PET-MAD-S 1.6 (machine-learned potential) gives a neutral Mg-on-Au antisite in MgAuCu2 (space group P4/mmm) (32-atom cell, from the pure elements) a formation enthalpy of 0.91 eV.
HSE06 predicts that a neutral Ni vacancy in Mo2NiAl5 (space group P4/mmm) (32-atom cell, from the pure elements) (remark: doubtful: it includes the strain energy of another functional's geometry) has a formation enthalpy of 0.20 eV.
HSE06 predicts that a neutral P-on-Ga antisite (P_Ga) (site 6 of 8) in Ga₄PAs₃ (space group P3m1) (48-atom supercell, referenced to the pure elements) (remark: doubtful: it includes the strain energy of another functional's geometry) has a formation enthalpy of 2.98 eV.
PBEsol gives a neutral Rh vacancy (14-fold site) in Rh3CoGa4 (space group P4/mmm) (32-atom cell, from the pure elements) a formation enthalpy of 1.49 eV.
r2SCAN predicts that a neutral Zn-on-Rh antisite (Zn_Rh) in RhCu₂Zn₅ (space group C2/m) (32-atom supercell, referenced to the pure elements) has a formation enthalpy of 1.71 eV.
r2SCAN gives a neutral Ir vacancy in VIrCoGa (space group F-43m) (32-atom cell, from the pure elements) a formation enthalpy of 2.98 eV.
r²SCAN-L gives a neutral V-on-Si antisite in Zr2VSi2 (space group P4/mbm) (30-atom cell, from the pure elements) (remark: doubtful: it includes the strain energy of another functional's geometry) a formation enthalpy of 3.28 eV.
PET-OMAD-S (machine-learned potential) gives a neutral Te vacancy (V_Te) in CuTe₂Se₂ (space group P1̄) (30-atom supercell, referenced to the pure elements) a formation enthalpy of 0.61 eV.
PBEsol+D3(BJ) predicts that a neutral Te vacancy (V_Te) in AgAlSnTe₄ (space group I4̄) (35-atom supercell, referenced to the pure elements) (remark: doubtful: it includes the strain energy of another functional's geometry) has a formation enthalpy of 1.84 eV.
PET-OMat-S (machine-learned potential) gives a neutral Hf-on-Cu antisite (Hf_Cu) in HfTiNi₂Cu₂Ga₂ (space group P4̄m2) (32-atom supercell, referenced to the pure elements) a formation enthalpy of 1.50 eV.
PET-OMat-S (machine-learned potential) gives a neutral Sr self-interstitial (Srᵢ) in Sr₃PbTe₄ (space group P4/mmm) (32-atom supercell, referenced to the pure elements) a formation enthalpy of -0.38 eV.
vdW-DF-cx gives a neutral Sn vacancy (V_Sn) (site 1 of 6) in Sn₃Ge₂ (space group Cm) (Ge-rich environment, 30 atoms per supercell) (remark: doubtful: it includes the strain energy of another functional's geometry) a formation enthalpy of 1.19 eV.
AM05 predicts that a neutral Bi vacancy (V_Bi) in PtAuBi₂ (space group R3̄m) (28-atom supercell, referenced to the pure elements) (remark: doubtful: it includes the strain energy of another functional's geometry) has a formation enthalpy of 0.55 eV.
SCAN gives a neutral Cu interstitial in NiPtF6 (space group R-3) (32-atom cell, from the pure elements) (remark: doubtful: it includes the strain energy of another functional's geometry) a formation enthalpy of 2.26 eV.
r²SCAN+rVV10 predicts that a neutral Sc vacancy (V_Sc) in ScPt₃Al₂ (space group P6₃/mmc) (48-atom supercell, referenced to the pure elements) (remark: doubtful) has a formation enthalpy of 4.67 eV.
HSE06 predicts that a neutral In vacancy (V_In) (12-fold site) in Pd₅In₆ (space group C2/m) (Pd-rich environment, 33 atoms per supercell) (remark: doubtful: it includes the strain energy of another functional's geometry) has a formation enthalpy of 0.31 eV.
PET-OMat-S (machine-learned potential) gives neutral Ar in an interstitial position (Arᵢ) in SrCa₈Sb₆ (space group R3̄) (30-atom supercell, referenced to the pure elements) a formation enthalpy of 0.52 eV.
PET-MAD-S 1.6 (machine-learned potential) predicts that neutral Ar in an interstitial position (Arᵢ) in Cs₃K₂AuAs₂ (space group R3̄m) (32-atom supercell, referenced to the pure elements) has a formation enthalpy of 1.63 eV.
HSE06+D3(BJ) gives a neutral Zr vacancy (V_Zr) in ZrI₄ (space group C2/c) (Zr-rich environment, 40 atoms per supercell) (remark: doubtful: it includes the strain energy of another functional's geometry) a formation enthalpy of 6.27 eV.
r²SCAN+rVV10 gives a neutral Ti vacancy (V_Ti) (site 1 of 3) in Ti₄CoCu₃ (space group I4mm) (32-atom supercell, referenced to the pure elements) a formation enthalpy of 3.56 eV.
PET-OMat-S (machine-learned potential) predicts that a neutral Al-on-Cr antisite (Al_Cr) in AgCr₄AlS₈ (space group F4̄3m) (28-atom supercell, referenced to the pure elements) (remark: not the ground state) has a formation enthalpy of -0.74 eV.
WC gives a neutral Zr-on-Ni antisite in Zr2NiS4 (space group Cm) (35-atom cell, from the pure elements) (remark: doubtful: it includes the strain energy of another functional's geometry) a formation enthalpy of -0.32 eV.
SevenNet-l3i5 (machine-learned potential) predicts that a neutral Ir vacancy in Cr5Ir (space group P4/mmm) (24-atom cell, Cr-rich) has a formation enthalpy of 2.01 eV.
r2SCAN gives neutral C in an interstitial position (Cᵢ) in PdCu₅Zn₆ (space group Cmmm) (36-atom supercell, referenced to the pure elements) a formation enthalpy of 2.83 eV.